Calculations on an O atom (bonded to 4 In; 2.69 Å from the defect) at interstitial H (charge -1; as a hydroxyl; nearest metals In at 2.5 Å, In at 2.7 Å, In at 2.7 Å, In at 2.7 Å and In at 2.8 Å) in amorphous In-Ga oxide (In:Ga = 2:1) with HSE06 on r2SCAN geometries (remark: such values missed their lab check; a learned potential made the glass; metals trap two of the electrons, and in HSE06 such forms are almost never as stable as charge +1; includes a lasting rearrangement of the glass) yield a ¹⁷O QCC (C_Q) of 4.11 MHz. Calculations on an O atom (bonded to 2 Ga and 2 Zn; 3.35 Å from the defect) at an O vacancy with one H 2.7 Å away (charge -1; as H on metal; the missing O was bonded to 1 In and 3 Zn; the metals nearest to the vacant site are In at 1.4 Å, Zn at 2.2 Å, Zn at 2.4 Å, Zn at 3.0 Å and In at 3.2 Å) in glassy InGaZnO4 with LAK on r2SCAN geometries (remark: such values missed their lab check; a learned potential made the glass; metals trap two of the electrons, and in HSE06 such forms are almost never as stable as charge +1; includes a lasting rearrangement of the glass; the sign means little, as η is near 1) yield a ¹⁷O QCC (C_Q) of -4.10 MHz. With DFT (r2SCAN), we obtain for an O atom (bonded to 3 In and 1 Ga; 3.48 Å from the defect) at an O vacancy holding one H (charge -1; as H on metal; the missing O was bonded to 1 In, 2 Ga and 1 Zn; nearest metals Zn at 2.1 Å, In at 2.2 Å, Ga at 2.2 Å, Ga at 2.8 Å and Zn at 3.1 Å) in amorphous mixed oxide of indium, gallium and zinc in the atomic proportions 1:4:1 (remark: such values missed their lab check; a learned potential made the glass; it may ionize in a larger cell; metals trap two of the electrons, and in HSE06 such forms are almost never as stable as charge +1) a ¹⁷O QCC (C_Q) of 3.01 MHz and an electric field gradient asymmetry parameter of 0.14. With DFT (r2SCAN), we obtain for an O atom (bonded to 2 In and 2 Zn; 3.93 Å from the defect) at an O vacancy (charge +2; the missing O was bonded to 2 In and 1 Zn; nearest metals Zn at 2.3 Å, In at 2.3 Å, In at 2.8 Å, In at 3.1 Å and In at 3.2 Å) in amorphous mixed oxide of indium, gallium and zinc in the atomic proportions 2:1:3 (remark: such values missed their lab check; a learned potential made the glass) a ¹⁷O QCC (C_Q) of 3.26 MHz and an electric field gradient asymmetry parameter of 0.15. With LAK on r2SCAN geometries, we obtain for an O atom (bonded to 2 In and 1 Ga; 2.96 Å from the defect) at interstitial H (charge -1; as a hydroxyl; nearest metals Ga at 2.4 Å, Ga at 2.4 Å, Ga at 2.5 Å, Ga at 2.7 Å and In at 2.9 Å) in amorphous In-Ga oxide (In:Ga = 1:2) (remark: such values missed their lab check; a learned potential made the glass; metals trap two of the electrons, and in HSE06 such forms are almost never as stable as charge +1; includes a lasting rearrangement of the glass) a ¹⁷O QCC (C_Q) of 5.22 MHz. With DFT (r2SCAN), we obtain for an O atom (bonded to 3 Ga; 3.30 Å from the defect) at an O vacancy (charge 0; the missing O was bonded to 3 Ga and 1 Zn; nearest metals Ga at 1.4 Å, Ga at 1.8 Å, Zn at 2.6 Å, Ga at 2.8 Å and Ga at 3.5 Å) in amorphous oxide of Ga and Zn in the atomic ratio 5:1 (remark: such values missed their lab check; a learned potential made the glass; includes a lasting rearrangement of the glass) a ¹⁷O QCC (C_Q) of 6.97 MHz and an electric field gradient asymmetry parameter of 0.44. With DFT (r2SCAN), we obtain for an O atom (bonded to 2 In, 1 Ga and 1 Zn at 1.83 to 2.29 Å) in amorphous In-Ga-Zn oxide (In:Ga:Zn = 3:2:1) (defect-free, quenched sample 5) (remark: such values missed their lab check; a learned potential made the glass) a ¹⁷O QCC (C_Q) of -3.89 MHz and an electric field gradient asymmetry parameter of 0.29. Calculations on an O atom (bonded to 1 In and 3 Zn; 2.82 Å from the defect) at an O vacancy holding one H (charge +1; as H on metal; the missing O was bonded to 2 In and 1 Zn; nearest metals Zn at 1.8 Å, In at 2.0 Å, In at 2.3 Å, In at 3.2 Å and Zn at 3.5 Å) in amorphous oxide of In and Zn in the atomic ratio 1:2 with DFT (r2SCAN) (remark: such values missed their lab check; a learned potential made the glass) yield a ¹⁷O QCC (C_Q) of -1.25 MHz and an electric field gradient asymmetry parameter of 0.64. Calculations on an O atom (bonded to 2 Ga and 1 Zn; 3.06 Å from the defect) at interstitial H (charge -1; as H on metal; nearest metals Zn at 1.7 Å, Ga at 1.7 Å, Ga at 2.8 Å, Ga at 3.0 Å and Ga at 3.4 Å) in amorphous Ga-Zn oxide (Ga:Zn = 2:1) with LAK on r2SCAN geometries (remark: such values missed their lab check; a learned potential made the glass; usually not the lowest form at this charge) yield a ¹⁷O QCC (C_Q) of 4.35 MHz. With HSE06 on r2SCAN geometries, we obtain for an O atom (bonded to 1 In and 3 Ga; 3.11 Å from the defect) at interstitial H (charge -1; as H on metal; nearest metals Ga at 1.6 Å, Zn at 1.8 Å, Ga at 3.1 Å, In at 3.2 Å and Ga at 3.3 Å) in amorphous mixed oxide of indium, gallium and zinc in the atomic proportions 1:3:2 (remark: such values missed their lab check; a learned potential made the glass; usually not the lowest form at this charge; the sign means little, as η is near 1) a ¹⁷O QCC (C_Q) of 3.36 MHz. Calculations on an O atom (bonded to 1 In, 1 Ga and 2 Zn; 3.88 Å from the defect) at an O vacancy (charge +2; the missing O was bonded to 2 Ga and 1 Zn; nearest metals Ga at 1.8 Å, Zn at 1.9 Å, Ga at 2.7 Å, In at 3.1 Å and Zn at 3.1 Å) in amorphous mixed oxide of indium, gallium and zinc in the atomic proportions 1:3:6 with HSE06 on r2SCAN geometries (remark: such values missed their lab check; a learned potential made the glass) yield a ¹⁷O QCC (C_Q) of 1.53 MHz. Calculations on an O atom (bonded to 1 In and 3 Zn; 3.33 Å from the defect) at interstitial H (charge -1; as a hydroxyl; nearest metals In at 2.6 Å, Zn at 2.7 Å, In at 2.7 Å, Zn at 2.9 Å and Zn at 2.9 Å) in amorphous oxide of In and Zn in the atomic ratio 1:3 with HSE06 on r2SCAN geometries (remark: such values missed their lab check; a learned potential made the glass; it may ionize in a larger cell; metals trap two of the electrons, and in HSE06 such forms are almost never as stable as charge +1; includes a lasting rearrangement of the glass; the sign means little, as η is near 1) yield a ¹⁷O QCC (C_Q) of 2.40 MHz.